Relaxed structures from a DFT study of interstitial H near the interface of amorphous SiO2 on monolayer MoS2

They can include metastable forms and reference structures, such as a clean host or a free molecule. Learned potentials proposed many of the starting structures, and made any amorphous part.

A periodic cell (H9Mo16O86S32Si41, charge -1), relaxed in r2SCAN+rVV10:
184
Lattice="12.6898 0 0 0 10.9897 0 0 0 22.2049" pbc="T T T"
S 2.174 2.709 1.563
S 5.354 2.702 1.562
S 8.527 2.697 1.564
S 11.697 2.702 1.564
S 3.762 5.445 1.57
S 6.943 5.445 1.564
S 10.118 5.445 1.574
S 0.594 5.451 1.574
S 2.186 8.19 1.603
S 5.351 8.194 1.569
S 8.528 8.204 1.573
S 11.693 8.19 1.572
S 0.588 10.945 1.568
S 3.759 10.944 1.561
S 6.934 10.943 1.566
S 10.108 10.937 1.564
Mo 0.594 1.787 3.122
Mo 3.763 1.791 3.112
Mo 6.939 1.785 3.121
Mo 10.111 1.781 3.12
Mo 2.179 4.532 3.132
Mo 5.352 4.53 3.121
Mo 8.53 4.526 3.123
Mo 11.697 4.532 3.126
Mo 0.587 7.276 3.135
Mo 3.772 7.27 3.131
Mo 6.946 7.278 3.118
Mo 10.108 7.278 3.129
Mo 2.176 10.038 3.129
Mo 5.346 10.033 3.122
Mo 8.519 10.026 3.125
Mo 11.694 10.026 3.124
S 2.18 2.697 4.683
S 5.349 2.699 4.678
S 8.528 2.695 4.683
S 11.697 2.702 4.665
S 0.589 5.443 4.694
S 3.77 5.44 4.688
S 6.942 5.444 4.676
S 10.106 5.443 4.683
S 2.182 8.199 4.687
S 5.361 8.19 4.667
S 8.52 8.194 4.686
S 11.691 8.197 4.688
S 6.931 10.946 4.682
S 10.102 10.938 4.671
S 0.587 10.95 4.688
S 3.759 10.962 4.67
H 4.738 8.94 6.927
O 10.705 1.393 7.236
O 4.747 9.835 7.277
H 11.923 6.72 7.382
H 10.773 0.466 7.488
O 0.467 2.511 7.715
O 10.921 3.948 7.664
H 10.303 8.249 7.683
O 9.798 9.083 7.713
O 11.04 6.611 7.751
Si 11.581 2.504 8.041
O 7.322 9.842 8.015
H 2.304 3.764 8.228
Si 5.795 10.135 8.473
Si 10.837 5.236 8.634
Si 8.551 9.078 8.743
O 5.607 0.675 8.911
O 3.207 1.776 8.909
Si 1.704 2.554 8.912
O 8.109 7.581 9.161
O 9.346 5.299 9.251
O 5.471 3.205 9.387
O 6.645 5.456 9.485
O 1.009 1.059 9.627
Si 4.655 1.816 9.554
O 11.39 2.312 9.658
O 12.001 5.178 9.743
O 5.522 9.133 9.716
Si 8.073 6.124 9.818
O 8.912 9.841 10.115
O 4.099 5.257 10.245
O 1.263 3.438 10.33
Si 5.541 4.554 10.251
Si 12.309 1.18 10.39
O 1.645 6.073 10.441
O 11.35 10.829 10.395
Si 0.598 4.846 10.669
O 3.59 7.741 10.79
Si 3.12 6.238 11.047
Si 4.573 8.972 10.998
Si 9.865 10.751 11.02
O 9.186 1.244 11.128
O 4.587 1.668 11.186
O 3.629 10.261 11.214
O 8.143 6.062 11.439
O 5.877 4.369 11.84
O 12.563 1.512 11.975
O 10.598 6.062 11.999
Si 3.883 0.58 12.136
O 9.252 3.683 12.182
O 0.197 4.996 12.268
O 5.55 8.78 12.289
O 7.077 2.178 12.417
Si 8.699 2.167 12.36
Si 9.217 5.303 12.367
O 0.871 10.102 12.493
O 9.888 10.134 12.538
O 2.492 1.167 12.695
O 3.138 5.954 12.661
O 12.627 7.634 12.731
Si 0.953 0.705 12.845
Si 11.951 6.171 12.876
Si 6.11 3.317 13.029
O 4.877 0.087 13.336
Si 0.785 8.804 13.439
O 7.422 10.329 13.443
Si 5.897 9.825 13.481
O 9.154 1.359 13.716
O 4.734 2.785 13.722
O 2.295 8.247 13.714
Si 8.965 10.723 13.741
O 8.953 5.582 13.93
Si 2.836 6.749 14.031
O 6.914 3.968 14.299
O 0.545 0.907 14.398
O 11.489 6.049 14.437
O 1.665 6.036 14.928
O 4.211 6.835 14.906
O 5.689 9.061 14.886
O 0.13 9.31 14.854
Si 9.99 6.066 15.061
Si 4.144 2.867 15.229
O 9.42 10.107 15.152
O 2.902 3.869 15.254
O 9.375 7.49 15.525
Si 0.345 10.77 15.533
O 3.642 1.425 15.754
Si 4.915 7.983 15.797
Si 6.847 3.715 15.894
Si 1.872 4.845 16.004
O 5.284 3.443 16.243
Si 9.306 8.93 16.24
O 7.702 2.395 16.34
O 10.028 5.038 16.311
O 11.813 0.257 16.441
O 1.68 10.741 16.449
O 0.575 3.964 16.47
O 3.773 8.764 16.647
O 7.457 4.947 16.766
O 5.995 7.414 16.888
Si 2.729 0.864 16.96
O 7.926 9.169 17.087
O 10.588 8.946 17.211
O 2.493 5.467 17.378
Si 8.928 4.934 17.492
O 9.662 1.12 17.57
O 1.95 2.073 17.698
Si 11.226 0.847 17.813
Si 8.428 2.124 17.775
Si 0.666 3.066 17.842
Si 6.739 8.431 17.933
O 3.684 0.101 18.017
Si 3.925 9.489 18.089
O 12.026 2.216 18.174
O 9.025 3.543 18.311
O 9.224 6.161 18.476
O 5.511 9.354 18.515
H 6.807 0.84 18.677
O 0.048 8.511 18.664
Si 11.226 9.103 18.682
O 7.378 1.585 18.881
Si 2.147 5.264 18.965
O 2.794 8.846 19.048
O 11.346 10.706 18.983
O 1.008 4.092 19.05
O 7.473 7.842 19.249
H 3.997 4.13 19.506
O 1.576 6.612 19.619
Si 8.951 7.258 19.631
Si 1.377 8.214 19.562
O 10.178 8.332 19.669
O 3.483 4.886 19.798
O 0.998 8.841 20.998
O 8.905 6.61 21.104
H 8.114 6.14 21.382
H 1.598 8.705 21.742

A periodic cell (H9Mo16O86S32Si41, charge -1), relaxed in r2SCAN+rVV10:
184
Lattice="12.6898 0 0 0 10.9897 0 0 0 22.2049" pbc="T T T"
S 3.98 0.036 1.516
S 7.151 0.019 1.496
S 10.341 0.036 1.502
S 0.823 0.056 1.528
S 5.576 2.749 1.452
S 2.406 2.823 1.545
S 8.761 2.781 1.488
S 11.938 2.797 1.513
S 7.197 5.542 1.454
S 10.361 5.541 1.509
S 5.548 8.259 1.542
S 8.752 8.289 1.504
S 11.923 8.284 1.53
S 0.846 5.544 1.556
S 3.957 5.55 1.551
S 2.42 8.269 1.588
Mo 5.608 4.602 2.934
Mo 7.162 1.865 3.033
Mo 8.755 4.618 3.039
Mo 7.177 7.345 3.049
Mo 0.82 1.885 3.085
Mo 4.006 1.879 3.059
Mo 10.339 1.872 3.055
Mo 11.92 4.627 3.074
Mo 0.8 7.376 3.11
Mo 10.331 7.375 3.067
Mo 2.4 10.134 3.091
Mo 5.567 10.114 3.071
Mo 8.743 10.111 3.055
Mo 11.919 10.121 3.075
Mo 2.415 4.653 3.159
Mo 3.968 7.333 3.16
S 10.315 0.039 4.603
S 0.806 0.057 4.644
S 3.998 0.066 4.628
S 7.158 0.052 4.611
S 2.421 2.77 4.65
S 5.584 2.836 4.579
S 8.741 2.786 4.595
S 11.912 2.798 4.616
S 7.125 5.504 4.579
S 10.315 5.539 4.616
S 5.611 8.277 4.624
S 8.735 8.279 4.614
S 11.895 8.3 4.646
S 0.777 5.544 4.668
S 2.378 8.315 4.668
S 3.829 5.626 4.919
H 2.865 6.184 5.787
H 5.006 8.932 6.652
H 10.963 6.41 6.756
O 11.054 1.335 7.17
O 4.668 9.439 7.405
H 10.865 0.447 7.487
O 10.943 3.917 7.694
O 10.979 6.576 7.712
H 10.306 8.355 7.753
O 9.766 9.161 7.83
O 0.609 2.679 7.917
Si 11.666 2.521 8.059
O 7.246 9.863 8.056
Si 5.689 10.067 8.47
Si 10.802 5.236 8.624
O 5.289 0.631 8.705
Si 8.46 9.065 8.775
O 3.099 2.135 8.872
O 8.051 7.535 9.118
Si 1.541 2.325 9.204
O 9.325 5.242 9.297
Si 4.564 1.812 9.507
O 5.511 3.112 9.451
O 6.602 5.408 9.501
O 11.4 2.237 9.66
O 11.979 5.189 9.738
O 0.937 0.915 9.807
Si 8.035 6.089 9.807
O 5.559 9.316 9.899
O 8.757 9.771 10.203
O 1.296 3.487 10.333
Si 5.529 4.49 10.284
O 4.036 5.094 10.275
O 1.649 6.079 10.449
Si 12.151 1.067 10.491
O 11.214 10.737 10.457
Si 0.567 4.895 10.674
O 3.733 7.619 10.709
O 4.408 1.521 11.097
Si 3.139 6.18 11.052
Si 4.553 8.929 11.077
Si 9.717 10.677 11.092
O 9.125 1.208 11.165
O 3.468 10.107 11.326
O 8.096 6.064 11.432
O 5.867 4.343 11.874
O 12.444 1.473 12.036
O 10.547 5.983 12.002
Si 3.756 0.486 12.144
O 9.143 3.652 12.203
O 0.17 4.99 12.266
O 6.982 2.116 12.414
Si 8.607 2.132 12.391
Si 9.137 5.279 12.374
O 5.46 8.723 12.413
O 0.745 10.07 12.529
O 9.765 10.092 12.612
O 2.378 1.128 12.686
O 3.12 5.952 12.67
O 12.53 7.604 12.758
Si 0.849 0.661 12.909
Si 11.882 6.128 12.899
Si 6.061 3.277 13.063
O 4.788 0.079 13.335
Si 0.693 8.764 13.476
O 7.318 10.32 13.539
Si 5.794 9.813 13.57
O 4.658 2.765 13.705
O 2.212 8.217 13.712
O 9.06 1.34 13.755
Si 8.863 10.704 13.827
O 8.869 5.59 13.928
Si 2.784 6.732 14.048
O 6.883 3.88 14.334
O 11.415 5.984 14.449
O 0.464 0.867 14.455
O 1.612 6.004 14.928
O 4.151 6.837 14.928
O 0.054 9.269 14.895
O 5.55 9.108 14.995
Si 9.912 6.039 15.074
Si 4.063 2.83 15.218
O 2.816 3.824 15.221
O 9.345 10.099 15.226
O 9.342 7.48 15.533
Si 0.279 10.72 15.595
O 3.566 1.381 15.727
Si 6.771 3.659 15.938
Si 4.827 7.961 15.874
Si 1.817 4.807 16.01
O 5.196 3.408 16.232
O 9.928 4.994 16.304
Si 9.256 8.897 16.3
O 7.606 2.344 16.417
O 11.761 0.219 16.505
O 0.515 3.938 16.484
O 1.639 10.684 16.462
O 3.67 8.678 16.748
O 7.37 4.909 16.785
O 5.935 7.386 16.927
Si 2.681 0.824 16.961
O 7.873 9.113 17.142
O 10.545 8.918 17.253
O 2.474 5.407 17.368
Si 8.845 4.92 17.508
O 9.609 1.118 17.603
O 1.89 2.031 17.68
Si 8.367 2.106 17.845
Si 11.165 0.828 17.871
Si 0.619 3.036 17.858
O 3.657 0.08 18.006
Si 6.678 8.389 17.994
O 11.979 2.194 18.206
Si 3.862 9.467 18.157
O 8.957 3.541 18.342
O 9.151 6.184 18.434
O 5.452 9.324 18.558
O 12.682 8.516 18.726
Si 11.162 9.081 18.741
H 6.821 0.785 18.839
O 7.353 1.572 18.98
Si 2.128 5.231 18.965
O 11.262 10.688 19.037
O 0.994 4.054 19.059
O 2.725 8.896 19.143
O 7.401 7.803 19.313
O 1.552 6.6 19.553
Si 1.323 8.195 19.619
Si 8.887 7.21 19.665
O 10.104 8.301 19.699
H 3.798 3.98 19.813
O 3.456 4.875 19.808
O 8.898 6.473 21.079
O 0.939 8.73 21.08
H 8.107 6.155 21.529
H 1.554 8.6 21.818

A periodic cell (H9Mo16O86S32Si41, net moment 1 μB), relaxed in r2SCAN+rVV10:
184
Lattice="12.6898 0 0 0 10.9897 0 0 0 22.2049" pbc="T T T"
S 0.87 0.092 1.51
S 4.036 0.094 1.507
S 7.213 0.092 1.503
S 10.386 0.087 1.51
S 2.453 2.84 1.509
S 5.627 2.835 1.504
S 8.801 2.838 1.502
S 11.977 2.841 1.507
S 0.869 5.588 1.511
S 4.037 5.577 1.504
S 7.215 5.577 1.51
S 10.398 5.584 1.52
S 2.457 8.335 1.537
S 5.629 8.334 1.506
S 8.804 8.344 1.506
S 11.963 8.33 1.517
Mo 0.871 1.919 3.063
Mo 4.041 1.925 3.059
Mo 7.213 1.921 3.058
Mo 10.385 1.927 3.054
Mo 2.453 4.668 3.066
Mo 5.624 4.663 3.058
Mo 8.802 4.662 3.062
Mo 11.981 4.668 3.067
Mo 0.859 7.414 3.072
Mo 4.043 7.407 3.059
Mo 7.223 7.414 3.051
Mo 10.381 7.425 3.064
Mo 2.454 10.175 3.071
Mo 5.625 10.174 3.056
Mo 8.787 10.163 3.064
Mo 11.979 10.162 3.063
S 0.869 0.094 4.624
S 4.043 0.101 4.615
S 7.206 0.096 4.615
S 10.384 0.089 4.593
S 2.457 2.836 4.617
S 5.628 2.837 4.614
S 8.8 2.833 4.614
S 11.975 2.835 4.61
S 0.872 5.584 4.626
S 4.044 5.58 4.615
S 7.214 5.583 4.608
S 10.389 5.587 4.604
S 2.458 8.332 4.616
S 5.634 8.33 4.59
S 8.79 8.33 4.612
S 11.968 8.336 4.624
H 10.868 0.925 6.557
H 4.937 8.876 6.619
H 10.878 6.368 6.667
O 10.967 1.203 7.48
O 4.638 9.245 7.465
O 10.921 6.562 7.622
O 10.858 3.914 7.694
H 10.222 8.2 7.689
O 9.669 9.001 7.726
O 0.552 2.699 7.85
O 7.216 9.859 8.01
Si 11.607 2.534 8.066
Si 5.662 10.026 8.415
O 5.21 0.601 8.53
Si 10.739 5.263 8.576
Si 8.424 9.039 8.724
O 3.084 2.22 8.801
Si 1.506 2.361 9.112
O 7.902 7.552 9.162
O 9.272 5.295 9.28
Si 4.512 1.72 9.421
O 5.463 3.038 9.469
O 6.526 5.382 9.533
O 11.456 2.355 9.705
O 11.962 5.266 9.656
O 0.952 0.987 9.797
Si 7.975 6.106 9.824
O 5.562 9.418 9.915
H 3.235 4.284 9.959
O 8.791 9.767 10.123
O 1.402 3.641 10.173
Si 5.563 4.382 10.312
O 3.898 4.939 10.284
O 1.648 6.17 10.417
O 11.222 10.796 10.434
Si 12.155 1.118 10.484
Si 0.534 4.972 10.592
O 3.986 7.453 10.649
O 4.325 1.341 10.978
Si 9.715 10.691 11.029
O 9.08 1.208 11.111
Si 3.085 6.241 11.107
Si 4.629 8.87 11.077
O 8.035 6.029 11.444
O 3.423 9.913 11.376
O 5.753 4.32 11.903
O 12.474 1.498 12.031
O 10.51 5.958 11.969
Si 3.717 0.352 12.103
O 9.106 3.639 12.167
O 0.158 5.009 12.179
O 6.945 2.124 12.367
Si 8.578 2.116 12.353
Si 9.106 5.258 12.372
O 5.535 8.666 12.402
O 0.689 10.047 12.517
O 9.761 10.099 12.549
O 2.376 1.043 12.659
O 3.076 5.96 12.683
O 12.488 7.588 12.743
Si 0.832 0.633 12.907
Si 11.845 6.111 12.865
Si 6.03 3.236 13.099
O 4.803 0.028 13.264
Si 0.637 8.751 13.478
O 7.331 10.311 13.523
Si 5.822 9.782 13.555
O 9.043 1.333 13.71
O 4.629 2.72 13.719
O 2.159 8.197 13.71
Si 8.881 10.691 13.789
O 8.856 5.56 13.926
Si 2.746 6.736 14.096
O 6.871 3.845 14.339
O 11.406 5.92 14.412
O 0.464 0.846 14.452
O 4.143 6.835 14.909
O 0.01 9.259 14.895
O 1.596 5.982 14.961
O 5.547 9.094 14.975
Si 9.911 6.008 15.067
Si 4.042 2.8 15.244
O 2.805 3.81 15.231
O 9.38 10.08 15.178
O 9.375 7.467 15.5
Si 0.263 10.708 15.602
O 3.547 1.353 15.748
Si 4.833 7.95 15.866
Si 6.763 3.629 15.956
Si 1.812 4.781 16.048
O 5.186 3.388 16.232
O 9.93 4.973 16.3
Si 9.274 8.887 16.267
O 7.588 2.308 16.427
O 11.756 0.234 16.505
O 0.508 3.922 16.514
O 1.628 10.646 16.456
O 3.67 8.662 16.73
O 7.375 4.883 16.779
O 5.947 7.369 16.901
Si 2.657 0.79 16.982
O 7.879 9.099 17.086
O 10.55 8.913 17.234
O 2.48 5.39 17.395
Si 8.85 4.889 17.51
O 9.595 1.084 17.612
O 1.85 1.989 17.687
Si 11.155 0.817 17.884
Si 8.355 2.073 17.857
Si 0.603 3.015 17.891
O 3.63 0.041 18.023
Si 6.694 8.382 17.961
O 11.951 2.189 18.233
Si 3.863 9.432 18.153
O 8.961 3.508 18.334
O 9.156 6.148 18.44
O 5.46 9.305 18.527
O 0.004 8.491 18.688
Si 11.175 9.061 18.722
H 6.704 0.859 18.828
O 7.352 1.546 18.999
Si 2.123 5.212 18.988
O 11.274 10.664 19.032
O 0.987 4.037 19.083
O 2.744 8.817 19.133
O 7.424 7.803 19.276
O 1.506 6.564 19.596
Si 1.316 8.168 19.607
O 3.505 4.803 19.712
Si 8.899 7.199 19.65
O 10.126 8.273 19.682
H 3.552 4.791 20.672
O 0.923 8.758 21.045
O 8.882 6.502 21.089
H 8.086 6.111 21.464
H 1.553 8.694 21.778

A periodic cell (H9Mo16O86S32Si41, charge -1), relaxed in r2SCAN+rVV10:
184
Lattice="12.6898 0 0 0 10.9897 0 0 0 22.2049" pbc="T T T"
S 8.806 2.718 1.544
S 11.981 2.724 1.544
S 7.217 5.466 1.549
S 10.397 5.47 1.545
S 8.808 8.228 1.549
S 10.392 10.961 1.544
S 2.459 2.731 1.552
S 5.633 2.724 1.55
S 0.879 5.477 1.553
S 4.045 5.472 1.557
S 2.47 8.222 1.583
S 5.631 8.222 1.553
S 11.975 8.215 1.556
S 0.876 10.97 1.557
S 4.043 10.969 1.555
S 7.214 10.966 1.551
Mo 0.876 1.812 3.108
Mo 4.047 1.813 3.106
Mo 7.22 1.808 3.106
Mo 10.392 1.805 3.1
Mo 8.81 4.55 3.098
Mo 2.462 4.557 3.115
Mo 5.632 4.553 3.109
Mo 11.979 4.558 3.1
Mo 0.872 7.302 3.116
Mo 4.056 7.299 3.118
Mo 7.226 7.303 3.098
Mo 10.388 7.301 3.104
Mo 8.802 10.049 3.105
Mo 2.463 10.063 3.122
Mo 5.63 10.055 3.113
Mo 11.978 10.05 3.107
S 11.975 2.731 4.646
S 10.385 10.96 4.649
S 2.461 2.724 4.671
S 5.635 2.723 4.668
S 8.81 2.721 4.662
S 0.868 5.469 4.672
S 4.051 5.467 4.673
S 7.226 5.47 4.658
S 10.387 5.467 4.654
S 2.464 8.222 4.674
S 5.649 8.215 4.66
S 8.801 8.215 4.662
S 11.971 8.219 4.668
S 0.868 10.975 4.674
S 4.048 10.985 4.669
S 7.219 10.969 4.669
O 10.823 1.463 7.177
H 4.764 8.636 7.217
H 11.803 6.856 7.279
O 4.613 9.578 7.334
H 10.62 0.596 7.542
O 10.879 4.033 7.682
O 10.949 6.728 7.705
H 10.092 8.416 7.7
O 9.556 9.226 7.74
O 0.477 2.691 7.797
Si 11.553 2.608 8.056
O 7.118 10.048 8.105
Si 5.535 10.272 8.496
O 3.001 2.09 8.579
Si 10.771 5.365 8.602
O 5.069 0.779 8.671
Si 8.302 9.181 8.774
Si 1.502 2.34 9.04
O 7.879 7.649 9.113
O 9.287 5.441 9.213
O 5.539 3.097 9.444
O 6.589 5.422 9.474
O 0.87 0.948 9.683
Si 4.344 1.96 9.685
O 11.34 2.307 9.655
O 11.96 5.292 9.688
Si 7.96 6.192 9.784
O 5.422 9.379 9.846
O 1.202 3.513 10.164
Si 5.508 4.477 10.24
O 4.055 5.17 10.175
O 8.738 9.82 10.194
Si 12.14 1.127 10.446
O 1.647 6.091 10.403
O 11.191 10.8 10.423
H 3.511 2.813 10.635
Si 0.552 4.916 10.599
O 3.728 7.622 10.698
Si 3.142 6.18 11.006
O 4.764 1.097 11.11
Si 4.521 8.941 11.082
Si 9.703 10.729 11.072
O 9.113 1.258 11.151
O 8.077 6.128 11.406
O 3.372 9.992 11.499
O 5.819 4.385 11.854
O 12.502 1.508 11.984
O 10.533 6.044 11.959
Si 3.828 0.404 12.189
O 9.154 3.706 12.156
O 0.146 5 12.194
Si 9.126 5.332 12.328
O 5.536 8.739 12.349
O 7.003 2.183 12.446
Si 8.615 2.188 12.378
O 0.761 10.096 12.489
O 2.449 1.157 12.62
O 3.109 5.936 12.629
O 9.772 10.138 12.591
O 12.543 7.625 12.716
Si 0.92 0.692 12.842
Si 11.883 6.152 12.838
Si 6.04 3.328 13.039
Si 0.714 8.787 13.427
O 7.326 10.382 13.521
O 4.733 10.966 13.492
Si 5.833 9.78 13.558
O 9.092 1.39 13.736
O 4.669 2.757 13.708
O 2.216 8.211 13.691
Si 8.87 10.756 13.802
O 8.867 5.616 13.892
Si 2.777 6.72 14.001
O 6.834 3.981 14.316
O 0.539 0.894 14.402
O 11.421 5.993 14.395
O 0.075 9.298 14.85
O 1.594 5.993 14.875
O 4.133 6.805 14.91
O 5.706 8.964 14.946
Si 9.923 6.06 15.022
Si 4.077 2.834 15.214
O 2.842 3.843 15.235
O 9.337 10.135 15.207
O 9.361 7.503 15.486
Si 0.298 10.755 15.532
O 3.563 1.4 15.742
Si 4.859 7.921 15.827
Si 6.77 3.7 15.905
Si 1.806 4.82 15.971
O 5.21 3.404 16.243
O 7.64 2.388 16.343
O 9.937 5.029 16.27
Si 9.254 8.914 16.252
O 11.755 0.257 16.421
O 0.516 3.934 16.448
O 1.615 10.712 16.47
O 3.721 8.737 16.65
O 7.376 4.931 16.783
O 5.906 7.342 16.948
Si 2.671 0.84 16.962
O 7.872 9.088 17.11
O 10.543 8.93 17.215
O 2.42 5.465 17.338
Si 8.862 4.933 17.474
O 9.606 1.114 17.567
O 1.894 2.052 17.698
Si 11.17 0.838 17.8
Si 8.377 2.125 17.774
Si 0.612 3.049 17.828
O 3.641 0.083 18.008
Si 6.674 8.375 17.962
Si 3.877 9.47 18.088
O 11.97 2.204 18.165
O 8.984 3.545 18.297
O 9.172 6.172 18.44
O 5.459 9.328 18.524
H 6.761 0.851 18.696
O 12.679 8.499 18.706
Si 11.169 9.093 18.691
O 7.334 1.596 18.892
Si 2.099 5.253 18.929
O 0.957 4.085 19.026
O 11.293 10.699 18.972
O 2.742 8.841 19.052
O 7.405 7.801 19.289
H 3.979 4.139 19.404
O 1.537 6.594 19.603
Si 8.901 7.234 19.631
Si 1.336 8.196 19.575
O 3.448 4.868 19.735
O 10.111 8.329 19.672
O 0.995 8.796 21.033
O 8.901 6.549 21.088
H 8.121 6.074 21.389
H 1.655 8.703 21.732

A periodic cell (H9Mo16O86S32Si41, charge +1), relaxed in r2SCAN+rVV10:
184
Lattice="12.6898 0 0 0 10.9897 0 0 0 22.2049" pbc="T T T"
S 0.871 0.009 1.545
S 4.041 0.005 1.54
S 7.207 0.001 1.531
S 8.796 2.745 1.53
S 11.966 2.748 1.522
S 2.464 2.755 1.533
S 5.63 2.751 1.537
S 4.049 5.497 1.544
S 7.208 5.487 1.537
S 10.377 5.498 1.526
S 5.623 8.243 1.54
S 8.802 8.251 1.531
S 11.969 8.254 1.541
S 10.382 10.988 1.526
S 0.874 5.512 1.585
S 2.467 8.257 1.576
Mo 0.871 1.846 3.09
Mo 4.046 1.835 3.094
Mo 7.215 1.831 3.092
Mo 10.383 1.828 3.086
Mo 2.497 4.56 3.11
Mo 5.632 4.579 3.102
Mo 8.798 4.578 3.089
Mo 11.928 4.565 3.089
Mo 4.048 7.325 3.111
Mo 7.22 7.325 3.083
Mo 10.384 7.33 3.092
Mo 0.862 7.383 3.12
Mo 2.462 10.095 3.114
Mo 5.627 10.079 3.098
Mo 8.793 10.073 3.087
Mo 11.964 10.084 3.096
S 8.801 2.743 4.65
S 11.961 2.746 4.63
S 0.857 5.49 4.561
S 7.221 5.497 4.649
S 5.647 8.241 4.646
S 8.792 8.242 4.645
S 10.366 10.988 4.636
S 0.859 0.022 4.659
S 4.053 0.019 4.658
S 7.214 0.002 4.653
S 2.465 2.731 4.662
S 5.636 2.743 4.656
S 4.065 5.494 4.671
S 10.361 5.5 4.65
S 2.469 8.271 4.675
S 11.946 8.271 4.667
H 0.827 5.436 5.917
O 11.167 1.427 7.114
H 4.648 8.572 7.164
O 4.56 9.502 7.386
H 10.75 0.652 7.505
H 10.176 8.309 7.644
O 11.01 4.034 7.673
O 9.648 9.124 7.687
O 0.65 2.799 7.929
O 11.169 6.709 7.919
O 7.159 9.838 7.976
Si 11.707 2.622 8.059
H 11.988 7.125 8.209
Si 5.629 10.084 8.461
O 5.263 0.655 8.641
Si 10.856 5.291 8.699
Si 8.391 9.073 8.711
O 3.102 2.157 8.849
O 8.004 7.553 9.101
Si 1.555 2.348 9.221
O 9.33 5.306 9.211
O 5.519 3.12 9.433
Si 4.564 1.828 9.494
O 6.617 5.402 9.486
O 11.387 2.274 9.623
O 0.905 0.927 9.732
O 12.003 5.116 9.818
Si 8.035 6.108 9.797
O 5.538 9.318 9.876
O 8.732 9.833 10.089
O 4.05 5.107 10.247
Si 5.54 4.493 10.281
Si 12.13 1.078 10.446
O 1.325 3.453 10.401
O 11.178 10.761 10.377
O 1.651 6.051 10.45
O 3.712 7.629 10.653
Si 0.599 4.857 10.761
Si 3.151 6.184 11.04
Si 9.683 10.702 11.029
O 9.101 1.233 11.118
O 4.41 1.515 11.072
Si 4.526 8.934 11.063
O 3.447 10.117 11.291
O 8.136 6.069 11.41
O 5.871 4.355 11.866
O 12.427 1.467 11.988
O 10.577 5.954 12.015
Si 3.738 0.491 12.124
O 9.14 3.653 12.184
O 0.204 4.982 12.339
O 6.972 2.127 12.409
Si 8.596 2.135 12.371
Si 9.154 5.274 12.378
O 5.432 8.723 12.392
O 0.726 10.071 12.499
O 9.722 10.081 12.53
O 2.355 1.14 12.639
O 3.144 5.969 12.653
O 12.531 7.6 12.756
Si 0.83 0.662 12.877
Si 11.892 6.127 12.94
Si 6.056 3.289 13.064
O 4.766 0.081 13.312
Si 0.693 8.772 13.461
O 7.298 10.317 13.503
Si 5.774 9.816 13.551
O 9.063 1.321 13.713
O 4.647 2.78 13.693
O 2.219 8.234 13.677
Si 8.85 10.688 13.775
O 8.872 5.585 13.926
Si 2.782 6.749 14.029
O 6.872 3.897 14.334
O 0.447 0.877 14.421
O 11.404 6.004 14.482
O 1.591 6.023 14.885
O 4.137 6.843 14.923
O 0.06 9.28 14.879
O 5.53 9.118 14.976
Si 9.894 6.037 15.091
Si 4.046 2.851 15.204
O 2.804 3.851 15.202
O 9.352 10.072 15.163
O 9.302 7.465 15.555
Si 0.266 10.738 15.57
O 3.546 1.403 15.712
Si 6.751 3.671 15.937
Si 4.81 7.975 15.86
Si 1.79 4.83 15.973
O 5.174 3.427 16.228
O 9.909 4.99 16.322
Si 9.235 8.907 16.273
O 7.581 2.35 16.408
O 0.493 3.956 16.45
O 11.737 0.227 16.473
O 1.614 10.717 16.455
O 3.652 8.696 16.734
O 7.349 4.913 16.8
Si 2.66 0.854 16.948
O 5.921 7.408 16.916
O 7.853 9.156 17.11
O 10.517 8.928 17.242
O 2.432 5.455 17.333
Si 8.824 4.907 17.521
O 9.591 1.119 17.586
O 1.879 2.069 17.67
Si 11.151 0.842 17.838
Si 8.341 2.095 17.831
Si 0.597 3.062 17.827
O 3.632 0.105 17.998
Si 6.665 8.426 17.962
Si 3.848 9.493 18.133
O 11.962 2.209 18.178
O 8.923 3.526 18.356
O 9.135 6.149 18.483
O 5.438 9.353 18.543
H 6.735 0.807 18.747
O 12.656 8.51 18.73
Si 11.144 9.1 18.718
Si 2.098 5.261 18.924
O 7.327 1.534 18.958
O 0.953 4.096 19.026
O 11.26 10.704 19.014
O 2.717 8.914 19.136
O 7.399 7.836 19.279
H 3.987 4.171 19.398
O 1.54 6.614 19.581
Si 8.877 7.244 19.643
Si 1.315 8.211 19.591
O 3.44 4.88 19.747
O 10.096 8.324 19.704
O 8.835 6.576 21.116
O 0.96 8.766 21.073
H 8.113 5.966 21.293
H 1.709 8.885 21.665
